Calculations on cubic Fe2VSn (space group Fm-3m) with r2SCAN yield a rigidity modulus of 76.5 GPa, a Young's modulus of 196 GPa, a lateral contraction ratio ν of 0.28, a theoretical density of 8.49 g/cm3, a bulk modulus B of 152 GPa and a universal anisotropy of 0.52. Calculations on orthorhombic NbCu (space group Cmcm) with r2SCAN yield a rigidity modulus of 49.8 GPa, a Young's modulus of 136 GPa, a lateral contraction ratio ν of 0.37, a theoretical density of 8.77 g/cm3, a bulk modulus B of 173 GPa and a universal anisotropy of 2.0.